HSE06 predicts that the Ni_Y defect in cubic yttrium oxide (charge -2, spin 1/2, on the Y site with 6 O at a mean 2.28 Å, about C1 symmetry, nucleus: Y with 6 O at 2.22 to 2.33 Å, 3.24 Å from the atom with the most spin) (remark: hardly checked against measurements for such a metal; the isotropic part lacks core polarization) has an A_iso(⁸⁹Y) of 3.33 MHz and an axial component b of the ⁸⁹Y hyperfine tensor (where A∥ = a + 2b) of 0.17 MHz.